DFT results

formula & symmetry & functional & Debye temperature (elastic) [K] \\
\hline
ordered AgInS0.5TeSe0.5 & C2, No. 5 & vdW-DF2 & 149.5 \\
MgYLuNi9 & R3m & SevenNet-0 (machine-learned potential) & 349.8 \\
O4 Si1 Ti1 & I41md, No. 109 & r2SCAN & 907.5 \\
Co3 Fe2 Ga1 & C2/m, No. 12 & MACE-MPA-0 (machine-learned potential) & 422.2 \\